Simulation summary

Within RPA, on RPBE's structures, a (01-12)-oriented surface of corundum-type Ti$_{2}$O$_{3}$ in R-3c (sites: 1) is found to have an E$_{ads}$(H) from the RPA of 0.19 eV.
A (11-20)-oriented surface of wurtzite InP (sites: 1) was studied in RPA, on RPBE's structures, where its E$_{ads}$(H) from the RPA equals 0.57 eV.
A (10-10)-oriented surface of ThNi$_{2}$Al$_{3}$ in P6/mmm was studied in RPA, on RPBE's structures, where its E$_{ads}$(H) from the RPA equals -0.60 eV, its ΔE$_{ads}$ of CO at the RPA level equals -1.14 eV and its atomic hydrogen adsorption energy minus CO adsorption energy within the random-phase approximation (RPA) equals 0.54 eV.
A (010)-oriented surface of YPtAl in Pnma was studied in RPA, on RPBE's structures, where its E$_{ads}$(H) from the RPA equals -0.73 eV.
Within RPA, on RPBE's structures, a (001)-oriented surface of TmTi$_{2}$Pd$_{9}$ in P4/mmm is found to have an E$_{ads}$(H) from the RPA of -0.53 eV.
A (10-10)-oriented surface of LaPd$_{2}$Al$_{3}$ in P6/mmm was studied in RPA, on RPBE's structures, where its E$_{ads}$(H) from the RPA equals -0.57 eV.
The (130) surface of V3CP in Cmcm (sites: 1) was studied in RPA, on RPBE's structures, where its E$_{ads}$(H) from the RPA equals -0.66 eV.
Within RPA, on RPBE's structures, the (110) surface of WSi in P4/nmm (sites: 1) is found to have an E$_{ads}$(H) from the RPA of -0.36 eV, a ΔE$_{ads}$ of OH at the RPA level of -0.84 eV and an atomic hydrogen adsorption energy minus OH adsorption energy within the random-phase approximation (RPA) of 0.48 eV.
The (0001) surface of Sr2NiSi in R3m was studied in RPA, on RPBE's structures, where its E$_{ads}$(H) from the RPA equals -0.61 eV, its ΔE$_{ads}$ of CO at the RPA level equals -0.40 eV and its atomic hydrogen adsorption energy minus CO adsorption energy within the random-phase approximation (RPA) equals -0.21 eV.
The (112) surface of Cu3SbSe4 in I-42m (sites: 1) was studied in RPA, on RPBE's structures, where its E$_{ads}$(H) from the RPA equals -0.65 eV, its ΔE$_{ads}$ of OOH at the RPA level equals 3.77 eV and its atomic hydrogen adsorption energy minus OOH adsorption energy within the random-phase approximation (RPA) equals -4.42 eV.
Within RPA, on RPBE's structures, a (112)-oriented surface of Mo$_{2}$NiB$_{2}$ in Immm (sites: 1) is found to have an E$_{ads}$(H) from the RPA of -0.79 eV.
Within RPA, on RPBE's structures, the (130) surface of YNiAg in Cmcm (sites: 1) is found to have an E$_{ads}$(H) from the RPA of -0.67 eV.
The (10-10) surface of ScIr3B2 in P6/mmm was studied in RPA, on RPBE's structures, where its E$_{ads}$(H) from the RPA equals -0.92 eV.
Within RPA, on RPBE's structures, a (001) slab of Ir2ZnB2 (iridium zinc boride) in I4/mmm, tetragonal (sites: 1) is found to have an E$_{ads}$(H) from the RPA of -0.83 eV.
A (001)-oriented surface of BaPd$_{2}$GeAs in I4mm (sites: 1) was studied in RPA, on RPBE's structures, where its E$_{ads}$(H) from the RPA equals -0.10 eV.
A (001)-oriented surface of UPtGa$_{5}$ in P4/mmm was studied in RPA, on RPBE's structures, where its E$_{ads}$(H) from the RPA equals 0.07 eV.
Within RPA, on RPBE's structures, a (100)-oriented surface of ScRhSb in F-43m is found to have an E$_{ads}$(H) from the RPA of -0.14 eV.
Within RPA, on RPBE's structures, the (10-11) surface of Pd3S8 in R-3 (sites: 1) (remark: relaxed again to a volume 8% larger than its try's) is found to have an E$_{ads}$(H) from the RPA of -0.29 eV, an E$_{ads}$(O) from the RPA of 1.47 eV and a RPA adsorption energy difference ΔE_H* − ΔE_O* of -1.76 eV.
Within the study of adsorption in the RPA (on RPBE's orbitals and r2SCAN's structures), a (110)-oriented surface of half-Heusler HfCoBi (sites: 1) is found to have an E$_{ads}$(H) from the RPA of -1.11 eV, a ΔE$_{ads}$ of OH at the RPA level of -1.84 eV and an atomic hydrogen adsorption energy minus OH adsorption energy within the random-phase approximation (RPA) of 0.73 eV.
The (100) surface of PdGa in P213 was studied in RPA, on RPBE's structures, where its E$_{ads}$(H) from the RPA equals 0.16 eV.